[HSE06] wurtzite aluminum nitride, complex formed by Y replacing Al and B replacing Al, lowest-energy structure taken separately for each charge (remark: it may have changed its form; not checked against measurements): Fermi level above EV at which the stable charge state changes between 0 and -1, with -2% biaxial strain in the (001) plane = 5.963 eV
[HSE06] monoclinic HfO2 (space group P21/c), Sr on Hf's site next to interstitial H, in its lowest form at each charge (remark: the pair may not be bound; it may have changed its form; not checked against measurements): Fermi level above EV at which the stable charge state changes between -1 and -3, with -2% biaxial strain in the (001) plane = 4.407 eV